Computed values

When a free-standing (001) slab of tetragonal (P42/nmc) Hf0.5Zr0.5O2 with 2 cation layers (indexed on a 3.6 × 3.6 × 5.2 Å cell, Hf and Zr in alternate planes, in-plane lattice relaxed, with areas as cut, bare, held to its symmetry) is calculated with r2SCAN+rVV10 (remark: not checked against measurements; keeps its phase only while its symmetry is held), the average bond length of 2-fold coordinated surface O is 1.96 Å, the average Bader charge of 2-fold coordinated surface O is -1.22 e, the average bond length of 4-fold coordinated surface O is 2.22 Å and the average Bader charge of 4-fold coordinated surface O is -1.38 e.